Calculated properties

| compound | case | theory | largest force drawing I back toward the surface [eV/Å] | vertical rise Δz of I at maximum force [Å] | polar angle of the outgoing velocity as the I comes free [degrees] | lateral KE of the ejected I as it comes clear [eV] | slab kinetic energy at the moment of I escape [eV] | maximum substrate atom displacement at the moment of I escape [Å] |
|---|---|---|---|---|---|---|---|---|
| H/Si(111) (initially one H atop each surface Si) with 7.8 × 10¹⁴ cm⁻² of the H replaced by I | recoil ejection of I from the surface, outward normal impulse on an outermost iodine atom bound to 1 surface silicon atom, recoil energy 3.238 eV, one trajectory in a 1.15 nm² simulation cell at 0 K | r²SCAN molecular dynamics | 1.68 | 0.50 | 0 | 0.00 | 0.60 | 0.33 |